Simulation summary

Al₉LaCa₂ (R-3m), Mg_Ca, 1-in-8 replacement; r²SCAN; substitutional energy: 1.12 eV
V5CuSi2 (P-4m2); r²SCAN; lattice constant a: 4.605 Å; unit cell dimension c: 4.780 Å; mass per unit volume: 6.134 g/cm^3; mean NN distance: 2.386 Å; mean nearest-neighbour (NN) distance of copper for a coordination number of 14: 2.715 Å